HSE06+D3(BJ) gives trigonal ordered HfTe1.75S0.25 (space group No. 156) (remark: doubtful: it includes the strain energy of another functional's geometry) a ΔEf of -1.07 eV/atom.
r2SCAN gives a F atom occupying an O lattice site (3-fold site) in orthorhombic CuSrO2 (1 of 16 replaced) an energy of substitution of -0.75 eV.
HSE06 gives a neutral Ti-on-Ru antisite defect (site 2 of 3) in rhombohedral Ru3Ti2Sb2 (space group No. 160) (28 atoms/cell) (remark: doubtful: the moment doesn't fit the electron count, so bands are partly filled on this k-mesh) a theoretical energy gap between occupied and unoccupied states of 0.000 eV, a cell spin magnetic moment of 3.5 μ_B and a maximum local spin moment of 1.229 μ_B.
LDA (VWN) gives the monoclinic Bi2Rh2Sr(100) surface (space group No. 11) (film 9.6 angstroms in thickness) (remark: doubtful: it includes the strain energy of another functional's geometry) a surface energy of 0.83 J m⁻².
PET-OMAD-S+D3(BJ) (machine-learned potential) predicts that an isolated sheet of monoclinic CdCaI4 (space group No. 12) (layer count 1) has a cleavage energy of 0.34 J m⁻².
LDA predicts that CaTi2N3 (space group Immm) (remark: doubtful: it includes the strain energy of another functional's geometry) has a ΔEf of -2.10 eV/atom.
PBEsol gives a Sc atom occupying a Sr lattice site in cubic TiSr6O8 (space group No. 225) (1 of 12 replaced) a lattice constant a of 9.900 angstrom, a mean distance between the dopant and its 6 nearest neighbours of 2.347 angstrom and a per-atom volume change ΔV/V0 of -1.639 %.
r2SCAN gives a (001)-oriented surface of monoclinic ZrF4 (zirconium(IV) fluoride) (space group No. 14) (film 15.3 angstroms in thickness) an IP of 10.45 eV.